DFT results

rev-vdW-DF2 on r²SCAN+rVV10 geometries predicts that one CH4 molecule on free-standing graphene with a ten-atom hole (two fused rings) whose 8 rim atoms each carry one H (remark: r2SCAN+rVV10 missed its lab check on the few such cases measured) has an adsorption energy (in its physisorption well, negative if bound) of -0.132 eV.
DFT-r2SCAN gives the hydrogen interstitial (H_i) in the vicinity of the SiO$_{2}$–4H-SiC(1$\bar{1}$00) interface (site in a-SiO$_{2}$ at 5.6 Å from interface no. 2, bound to 1 O in the +1 state and to 1 Si in the -1 state) (remark: one site in one model; shallow levels aren't counted) a stable charge with the Fermi level at the VBM of 4H-SiC of 1 e and a stable charge with the Fermi level at the CBM of 4H-SiC of -1 e.
r²SCAN with a full core hole gives an O atom (neighbours Ga at 1.88 Å (which has 4 O), In at 1.99 Å (4 O), Zn at 2.01 Å (4 O)) in low-density amorphous structure of InGaZnO$_{4}$ at 5.24 grams per cubic centimetre (undefected host, quenched structure no. 3, broadening width 1 eV, energies corrected to reproduce the experimental peak in ZnO) (remark: such values missed their lab check; a learned potential made the glass) an onset of the O K-edge absorption (where the cross-section reaches 0.25 Mb) of 530.71 eV, a centroid of the O K-edge absorption (over 528 to 548 eV) of 538.73 eV, a peak energy of the O K-edge absorption (1st of 3 peaks) of 531.1 eV, a peak energy of the O K-edge absorption (2nd of 3 peaks) of 535.6 eV and a peak energy of the O K-edge absorption (3rd of 3 peaks) of 543.5 eV.
r²SCAN+rVV10//rev-vdW-DF2 predicts that the elementary step SiHF$_{2}$* + * → SiF$_{2}$* + H* on C54-TiSi$_{2}$(111) with Si termination (remark: the same calculation in rev-vdW-DF2 missed its lab check) has an activation barrier from the adsorbed reactant of 0.23 eV.
rev-vdW-DF2 gives cyclo[C(CH$_{2}$CH$_{3}$)CH$_{2}$CH$_{2}$CH$_{2}$CH$_{2}$CH$_{2}$](ads) on Mo(321) (remark: this method missed its lab check) a formation energy (against CH4(g) and H2(g)) of 4.35 eV.
PBE0-D3(BJ) on r²SCAN+rVV10 geometries predicts that one H2O molecule in Si$_{4}$O$_{5}$N$_{2}$ (amorphous) (remark: not checked against measurements; a learned potential made the glass; for the intact gas, which may also react with the glass; in some cells a lower path may be missing, or the top is approximate, as no saddle converged) has a barrier to permeation (highest point of the easiest path through the glass, relative to the free gas, median over 5 cells) of 0.78 eV and a barrier to diffusion (highest point of the easiest path through the glass, relative to the lowest site, median over 5 cells) of 1.36 eV.
RPA+rSE@PBEsol//r²SCAN+rVV10 predicts that SiH4 adsorbed on β-Si3N4(10-10) with 4.5 NH2 and 4.5 NH per nm² (coverage 0.76 per nm², intact) (remark: not checked against measurements) has an adsorption energy (negative if bound) of -0.28 eV.
BEEF-vdW on rev-vdW-DF2 geometries gives an ordered monolayer of the thiol C12H26S (R-SH → RS* + ½ H2, R = dodecyl) on unmodified rhodium (111) (coverage 4.6 molecules nm⁻², 2 per surface cell) (remark: not checked against measurements) a reaction energy per molecule (from the uncoated surface and the gas, negative if favourable) of -2.27 eV and a work function of the uncoated surface of 5.36 eV.
HSE06-D3(BJ)//r²SCAN+rVV10 with a ωB97M-V cluster correction gives the etch step (*Ge)2(*GeH)Si(OH) + H2O(g) + H2O(g) → (*Ge)2Si(OH)2 + *GeH2 + H2O(g) (H2O breaking the Si-Ge dimer bond, with a second H2O as the proton's relay) on Si0.5Ge0.5(100)-(2×1), with one H on each dimer atom (at the Si that starts bonded to O at 1.66, Ge at 2.39, Ge at 2.39 and Ge at 2.46 Å, whose 2.46 Å bond breaks, 1.22 nm² cell) (remark: r2SCAN+rVV10 missed its lab check on barriers; one random arrangement of the alloy) an activation barrier (from the adsorbed state) of 1.03 eV, a transition-state energy (relative to the separated reactants) of 0.19 eV and a reverse barrier (from the adsorbed products) of 1.43 eV.
r²SCAN+rVV10 predicts that a 4-layer stack of InSe in AbbA BccB CbbC BccB stacking (stacking notation starts at the bottom, capitals mark anions) (remark: not checked against measurements) has a mean electrostatic potential at layer 2's atoms minus layer 1's (from the bottom) of 11.6 mV, an electron transfer upward from layer 1 to layer 2 of 0.23 ×10¹² cm⁻², a mean electrostatic potential at layer 3's atoms minus layer 2's (from the bottom) of -0.2 mV, an electron transfer upward from layer 2 to layer 3 of -0.01 ×10¹² cm⁻², a mean electrostatic potential at layer 4's atoms minus layer 3's (from the bottom) of -13.5 mV and an electron transfer upward from layer 3 to layer 4 of 0.10 ×10¹² cm⁻².
r²SCAN+rVV10 gives B$_{2}$H$_{6}$ at the mono-H-terminated Si(111) surface, one H per topmost Si (molecularly adsorbed at 0.87 per nm²) a shortest nonbonded distance from adsorbate B to surface H of 2.86 Å and a largest change in B-H bond length on adsorption of 0.002 Å.
r²SCAN-D4//ωB97X-D3(BJ) predicts that the complex of MoH(O)$_{2}$Br with SiH$_{3}$SiH$_{2}$Br formed when MoO$_{2}$Br$_{2}$ and Si$_{2}$H$_{6}$ exchange ligands in the gas phase (singlet state) (remark: not checked against measurements) has an enthalpy at 298 K relative to the separated reactants of 46.0 kJ/mol.
DFT-r2SCAN gives a Rh$_\text{Ga}$ center in beta-Ga$_{2}$O$_{3}$ (most stable geometry for each charge state) (remark: not checked against measurements) a transition level above valence band (+1/0) of 0.98 eV, a pressure coefficient of the transition level's height above the valence band (+1/0) of 6 meV/GPa and a pressure coefficient of the transition level's depth below the conduction band (+1/0) of 39 meV/GPa.
scalar-relativistic PBE0 predicts that an isolated pair of neutral He and Be atoms (lowest electronic state found, head-on collision, by centre-of-mass energy) (remark: not checked against measurements) has a distance of closest approach (at 1 eV) of 1.679 Å, a distance of closest approach (at 3 eV) of 1.138 Å, a distance of closest approach (at 10 eV) of 0.790 Å, a distance of closest approach (at 30 eV) of 0.564 Å, a distance of closest approach (at 100 eV) of 0.3457 Å and a distance of closest approach (at 300 eV) of 0.1826 Å.
PBE0-D3(BJ)//ωB97X-D3(BJ) predicts that the gas-phase ligand exchange TiCl4 + SiH3N(CH3)2 → Ti(N(CH3)2)Cl3 + SiH3Cl (remark: not checked against measurements) has a reaction enthalpy at 298 K of -14.6 kJ/mol.
r²SCAN+rVV10 predicts that zinc blende GaN with Lu on 25% of the cation sites (stress-free, one quasi-random Ga36Lu12N48 cell) (remark: not checked against measurements) has an energy relative to the wurtzite phase of 63.5 meV per formula unit.